Simulation summary

| crystal | theory | remark | common logarithm of the unimolecular rate coefficient in the high-pressure limit (s⁻¹), 200 °C | common logarithm of the unimolecular rate coefficient in the high-pressure limit (s⁻¹), 300 °C | common logarithm of the unimolecular rate coefficient in the high-pressure limit (s⁻¹), 400 °C |
|---|---|---|---|---|---|
| gas-phase reaction InH2(NMe2) → InH + HNMe2 | transition-state theory on ωB97M(2)//PBE0-D3(BJ) | not checked against measurements | -9.0 | -5.0 | -2.2 |
| gas-phase reaction Se(NHtBu)2 → Se(NH2)(NHtBu) + Me2C=CH2 | transition-state theory on PBE0-D3(BJ) | not checked against measurements | -15.7 | -10.5 | -6.9 |
| the gas-phase reaction SiMe2(OMe)2 → SiHMe2(OMe) + HCHO | transition-state theory on PBE0-D3(BJ) | not checked against measurements | -19.3 | -13.6 | -9.7 |
| gas-phase reaction AlH2(NHtBu) → AlH2(NH2) + Me2C=CH2 | transition-state theory on r2SCAN-D4//PBE0-D3(BJ) | not checked against measurements | -19.5 | -13.7 | -9.6 |
| gas-phase reaction V(NEt2)4 → V(NHEt)(NEt2)3 + C2H4 | transition-state theory on PBE0-D3(BJ) | not checked against measurements | -15.7 | -10.6 | -7.1 |
| gas-phase reaction SbH2(OH) → SbH + H2O | transition-state theory on CCSD(T)//PBE0-D3(BJ) | not checked against measurements; the products need a change of spin | -8.9 | -4.9 | -2.2 |
| the gas-phase reaction ZnH(OtBu) → ZnH(OH) + Me2C=CH2 | transition-state theory on CCSD(T)//PBE0-D3(BJ) | not checked against measurements | -14.7 | -9.6 | -6.1 |
| gas-phase reaction WO(OtBu)4 → WO(OH)(OtBu)3 + Me2C=CH2 | transition-state theory on ωB97M(2)//ωB97M-V | not checked against measurements | -7.1 | -3.4 | -0.7 |